PET-MAD-S 1.6 (machine-learned potential) run on chalcopyrite ZnGeN₂ finished: lowest zone-center optical phonon frequency (negative if imaginary) = 176.1 cm-1
GFN1-xTB (tight binding) run on In₃BP₃As in Cm (remark: without LO-TO splitting) finished: highest optical phonon frequency at Γ = 631 cm-1
r2SCAN run on CsSrH2F in P4/mmm, at 1 GPa finished: volumetric strain = -3.611 %
PBEsol run on InGa5B2Sb8 in R3m, -2% uniaxial strain along [11-20] (remark: without LO-TO splitting) finished: highest optical phonon frequency at Γ = 539 cm-1
PET-OMat-S (machine-learned potential) run on GaIn₃NAs₃ in Amm2 finished: enthalpy of formation = 0.02 eV/atom
WC run on AlAuTi in F-43m finished: electron effective mass = 0.61 mₑ
HSE06 run on Ga₃InN₄ in Pm finished: enthalpy of formation = -0.36 eV/atom
HSE06 run on L12 Rh₃Zr, biaxial ε∥ = +3.6%, (111) plane finished: lowest zone-center optical phonon frequency (negative if imaginary) = 131.3 cm-1